Calculated properties

| Compound | Symmetry | System | Method | Surface formation energy [J/m^2] |
|---|---|---|---|---|
| Na<sub>4</sub>Cd<sub>2</sub>Bi<sub>2</sub>O | I4/mmm | (001) surface | r2SCAN+rVV10 | 0.5 |
| MoFe<sub>3</sub>Al<sub>6</sub>Si<sub>2</sub> | P4/mmm | (110) surface | r2SCAN | 1.6 |
| Bi<sub>2</sub>Mg<sub>8</sub>Te<sub>5</sub> | C2 | (101) surface | r2SCAN+rVV10 | 0.5 |
| Co2Pd3CuZn6 | P-3m1 | (11-20) surface | PBEsol | 1.5 |